1. sixfold-coordinated site on GaF₃(011̄2), reaction Ga* + 3 F* + 2 H(Me2amd)(g) → Ga vacancy + GaF(Me2amd)2(g) + 2 HF(g) (Me2amd = N,N'-dimethylacetamidinate) at a top Ga atom (originally bonded to 6 F), 2.01 nm² slab cell: rev-vdW-DF2//r2SCAN+rVV10 (remark: r2SCAN+rVV10 missed its lab check on which materials etch) total reaction energy per atom removed 3.22 eV
2. bulk SrF2 (Fm-3m), etch reaction SrF2(s) + NH3(g) → SrF(NH2)(g) + HF(g): HSE06-D3(BJ)//r2SCAN+rVV10 (remark: only r2SCAN+rVV10 has a lab check's verdict) total reaction energy per atom removed 6.20 eV
3. α-AlF3(01-12) at its fivefold site, reaction Al* + 3 F* + CF3COOH(g) → Al vacancy + AlF2(CF3COO)(g) + HF(g) at a top Al atom (originally bonded to 5 F), 1.92 nm² cell: HSE06-D3(BJ)//r2SCAN+rVV10 (remark: r2SCAN+rVV10 missed its lab check on which materials etch) total reaction energy per atom removed 5.00 eV
4. fluorinated (1̄11) surface of monoclinic ZrO₂ with 18.0 F atoms per nm², reaction Zr* + 4 F* + 4 HCOOH(g) → Zr vacancy + Zr(HCOO)4(g) + 4 HF(g) at a top Zr atom (originally bonded to 6 F; already out on the surface, 6.4 Å from its lattice site), for a reconstructed variant of the surface, lateral cell area 1.33 nm²: ωB97M-V//r2SCAN+rVV10 (remark: r2SCAN+rVV10 missed its lab check on which materials etch; the last uptake includes an O atom's return to its site; the surface has many rebuilt forms, and lower ones may exist; the surface is metastable, as it has a lower form) total reaction energy per atom removed 3.22 eV